Calculated properties

[PBE0-D3(BJ)//ωB97X-D3(BJ)] loss of O⁻ from OsO₂ on gas-phase electron attachment to leave neutral OsO (remark: not checked against measurements; a ground state's spin is unsure; lacks the spin-orbit correction): thermodynamic threshold (T = 0 K) = 5.08 eV
[B2GP-PLYP-D3(BJ)//ωB97X-D3(BJ)] the gas-phase dissociative electron attachment e⁻ + Sr(O2CH) → Sr + O2CH⁻ (remark: not checked against measurements): thermodynamic threshold (T = 0 K) = 1.25 eV
[r2SCAN-D4//ωB97X-D3(BJ)] the gas-phase dissociative electron attachment e⁻ + NbFCl4 → NbFCl3 + Cl⁻ (remark: not checked against measurements): thermodynamic threshold (T = 0 K) = -0.25 eV
[B2GP-PLYP-D3(BJ)//ωB97X-D3(BJ)] process AlHF(g) + e⁻ → AlF(g) + H⁺(g) + 2e⁻ (remark: not checked against measurements): thermodynamic threshold (T = 0 K) = 14.95 eV
[PBE0-D3(BJ)//ωB97X-D3(BJ)] the gas-phase dissociative electron attachment e⁻ + Te(vinyl)Cl → Te(vinyl)⁻ + Cl (remark: not checked against measurements): thermodynamic threshold (T = 0 K) = 0.73 eV
[CCSD(T)//ωB97X-D3(BJ)] the gas-phase dissociative electron attachment e⁻ + 4-MeC6H4NH2 → C7H7⁻ (SMILES Cc1cc[c]cc1) + NH2, parent molecule: 4-methylaniline (remark: not checked against measurements): thermodynamic threshold (T = 0 K) = 3.30 eV
[ωB97M-V//ωB97X-D3(BJ)] gas-phase DEA process e⁻ + Zn(NCO) → Zn + NCO⁻ (remark: not checked against measurements): thermodynamic threshold (T = 0 K) = -1.60 eV
[r2SCAN-D4//ωB97X-D3(BJ)] F atom elimination from RhOF₂ upon gas-phase electron capture to leave the RhOF⁻ anion (remark: not checked against measurements): thermodynamic threshold (T = 0 K) = 1.18 eV
[PBE0-D3(BJ)//ωB97X-D3(BJ)] process MoOF₃(g) + e⁻ → MoOF₂(g) + F⁺(g) + 2e⁻ (remark: not checked against measurements): thermodynamic threshold (T = 0 K) = 21.99 eV
[PBE0-D3(BJ)//ωB97X-D3(BJ)] the gas-phase dissociative electron attachment e⁻ + Ni(OAc) → Ni⁻ + OAc (remark: not checked against measurements): thermodynamic threshold (T = 0 K) = 2.73 eV
[ωB97M-V//ωB97X-D3(BJ)] gas-phase ion-pair formation e⁻ + In(NEtMe)3 → In(NEtMe)2⁻ + NEtMe⁺ (rearranged) + e⁻ (remark: not checked against measurements): thermodynamic threshold (T = 0 K) = 5.57 eV
[PBE0-D3(BJ)//ωB97X-D3(BJ)] gas-phase electron-impact dissociative ionization Al(GeH₃)Cl₂ + e⁻ → GeH₃⁺ + AlCl₂ + 2e⁻ (remark: not checked against measurements): thermodynamic threshold (T = 0 K) = 10.88 eV
[PBE0-D3(BJ)//ωB97X-D3(BJ)] formation of the CF₂Cl⁺/I⁻ ion pair in electron collisions with free CF₂ClI molecules (remark: not checked against measurements): thermodynamic threshold (T = 0 K) = 7.58 eV
[B2GP-PLYP-D3(BJ)//ωB97X-D3(BJ)] gas-phase dissociative electron attachment e⁻ + SnMe(NH2) → Sn(NH2) + CH3⁻ (remark: not checked against measurements): thermodynamic threshold (T = 0 K) = 2.47 eV
[ωB97M-V//ωB97X-D3(BJ)] loss of Br⁻ from GaBr₃ on gas-phase electron attachment to leave neutral GaBr₂ (remark: not checked against measurements): thermodynamic threshold (T = 0 K) = 0.16 eV
[B2GP-PLYP-D3(BJ)//ωB97X-D3(BJ)] process SnO(OH)₂(g) + e⁻ → Sn(OH)₂(g) + O⁺(g) + 2e⁻ (remark: not checked against measurements): thermodynamic threshold (T = 0 K) = 16.01 eV